DFT results

[SevenNet-l3i5 (machine-learned potential)] Ru3PtAl4 (space group R-3m), neutral Al-on-Ru antisite (14-fold site), 32-atom cell, from the pure elements: ΔEf = 0.57 eV
[vdW-DF2] tetragonal RuNi6Cu (space group P4/mmm), neutral Ni-on-Ru antisite defect, 32-atom supercell, elemental reference states (remark: doubtful: it includes the strain energy of another functional's geometry): ΔEf = -0.81 eV
[HSE] monoclinic ZrCu6Ga6 (space group C2/m), neutral Ga monovacancy (site 2 of 3), 26-atom supercell, elemental reference states (remark: doubtful: it includes the strain energy of another functional's geometry): ΔEf = 1.54 eV
[GGA-PBEsol] orthorhombic ordered Ta0.5Nb0.5Ru2Co (space group Pmm2), neutral Co-on-Ta antisite defect, 32-atom supercell, elemental reference states: ΔEf = 2.07 eV
[HSE] MgZnGa4O8 (space group C2/m), neutral Mg-on-Ga antisite (4-fold site), 28-atom cell, from the pure elements (remark: doubtful: it includes the strain energy of another functional's geometry): ΔEf = 0.87 eV
[r²SCAN+SOC] rhombohedral Y5Sc3Sb8 (space group R-3m), neutral Sc-on-Y antisite defect (site 2 of 3), 32-atom supercell, elemental reference states (remark: doubtful: it includes the strain energy of another functional's geometry): ΔEf = 0.49 eV
[TM] Y2RhSi2 (space group C2/m), neutral Y-on-Rh antisite, 30-atom cell, from the pure elements (remark: doubtful: it includes the strain energy of another functional's geometry): ΔEf = 2.68 eV
[GGA-PBEsol] hexagonal RaIn2P2 (space group P6_3/mmc), neutral In monovacancy, 30-atom supercell, elemental reference states: ΔEf = 3.22 eV
[r²SCAN+D4] monoclinic ordered Mg0.25Zn0.75O (space group P2_1/m), neutral Zn monovacancy (site 1 of 3), 32-atom supercell, elemental reference states: ΔEf = 5.10 eV
[rev-vdW-DF2] tetragonal WMn2Si (space group P4/mmm), neutral W monovacancy, 32-atom supercell, elemental reference states (remark: doubtful: it includes the strain energy of another functional's geometry): ΔEf = 2.64 eV
[PET-OMat-S (machine-learned potential)] tetragonal Mn2Rh9Cu (space group P4/mmm), neutral Rh monovacancy (site 3 of 4), 48-atom supercell, elemental reference states: ΔEf = 1.74 eV
[r²SCAN] monoclinic KCu2TaSe4 (space group Pm), neutral O interstitial, 32-atom supercell, elemental reference states: ΔEf = -1.09 eV